DFT results

Task: estimate the r2SCAN result for CuPdRhMg3Y3 (P-6).
Answer: elastic stiffness constant C11 96.5 GPa, elastic stiffness constant C12 57.3 GPa, elastic stiffness constant C13 65.2 GPa, elastic stiffness constant C33 95.2 GPa and elastic stiffness constant C44 32.4 GPa

Task: estimate the r2SCAN result for La8CoGa3 (P63mc).
Answer: calculated bandgap energy 0.0 eV

Task: estimate the r2SCAN result for IrSc6Sb2 (P-62m).
Answer: density of states at the Fermi energy 0.57 per eV per atom

Q: What does r2SCAN give for Ga9MgSc2 (P4/mmm)?
A: The ε1 at 633 nm is -24 and the imaginary part of the relative permittivity at 633 nm is 37.

Q: What does r2SCAN give for Au3Sr2As (Fmmm)?
A: The small-sphere absorption in water over the 400–700 nm range is 22 μm²/μm³ and the small-sphere absorption in water over the 700–1350 nm range is 4.1 μm²/μm³.

Q: What does r2SCAN+rVV10 give for Tl5Se2Br (I4/mcm)?
A: The enthalpy of formation is -0.6 eV per atom.
In experiments on Tl5Se2Br (I4/mcm), the formation enthalpy is -384.3 kJ/mol (298 K, EMF).

Task: estimate the r2SCAN result for Rh2Mg2Ca (P4/mbm).
Answer: reflectivity at 450 nm 50 %, reflectivity at 550 nm 51 %, reflectivity at 633 nm 56 % and reflectivity at 650 nm 57 %

Q: What does r2SCAN give for Mg3PdPt2 (P4/mmm)?
A: The spectral width of the hyperbolic regime is 0.00 eV and the absorptive part ε2 of the interband dielectric function averaged from 800 to 2500 nm is 22.

Task: estimate the r2SCAN+U result for VCaAs2O7 (P21/c).
Answer: calculated minimum direct band gap 2.23 eV

Q: What does r2SCAN give for GaCoMg2 (P63/mmc)?
A: The enthalpy of formation is 0.0 eV per atom.

Task: estimate the r2SCAN result for Al4Co2Mn (R-3m).
Answer: shortest Co–Al distance 2.38 Å and shortest Mn–Al distance 2.56 Å

Task: estimate the r2SCAN+U result for MnCuAsO6 (P-31c).
Answer: logarithmic volume derivative of the magnetic moment 0.37 and bulk modulus under hydrostatic loading 172 GPa